DFT results

We ran r2SCAN molecular dynamics on one impact of a neutral 50 eV Ar atom on chlorinated m-HfO₂(1̄11) with 2.3 on-top Cl and 6.9 bridge-site Cl per nm² (incident along the normal, aimed at a point 0.1 Å from the highest Hf atom, on a line that passes 0.10 Å from Hf at the top and 1.27 Å from O 1.5 Å below the top, slab at 0 K, depths below the host's highest atom, negative above it) (remark: one trajectory, not a mean) and found that its kinetic energy of the slab (at 0.8 fs) is 0.00 eV, its kinetic energy of the slab (at 5 fs) is 0.00 eV, its kinetic energy of the slab (at 9.2 fs) is 0.00 eV, its kinetic energy of the slab (at 13.4 fs) is 0.06 eV, its kinetic energy of the slab (at 17.8 fs) is 0.49 eV and its kinetic energy of the slab (at 22.7 fs) is 2.36 eV.
We ran r2SCAN molecular dynamics on one impact of a neutral 25 eV Cl atom on clean (0001)-oriented ruthenium surface (projectile launched perpendicular to the surface, aimed to miss top-layer ruthenium by 0.77 Å and ruthenium 2.0 Å deep by 1.30 Å, 0 K substrate, depths taken from the highest host atom, negative above it) (remark: one trajectory, not a mean) and found that its kinetic energy of the slab (at 0.7 fs) is 0.00 eV, its kinetic energy of the slab (at 5.9 fs) is 0.00 eV, its kinetic energy of the slab (at 11 fs) is 0.00 eV, its kinetic energy of the slab (at 16.3 fs) is 0.20 eV, its kinetic energy of the slab (at 20.2 fs) is 3.39 eV and its kinetic energy of the slab (at 24.1 fs) is 9.19 eV.
When one impact of a neutral 50 eV Ar atom on (101) face of α-cristobalite SiO₂, hydroxylated with 4.9 single silanols per nm², then loaded with 2.5 HCl per nm² (incident along the normal, aimed at a point 0.1 Å from the highest Si atom, on a line that passes 1.16 Å from H 0.5 Å above the top and 0.81 Å from O 0.1 Å below the top, slab at 0 K, depths below the host's highest atom, negative above it) is calculated with r2SCAN molecular dynamics (remark: one trajectory, not a mean), the kinetic energy of the slab (at 295.2 fs) is 8.60 eV.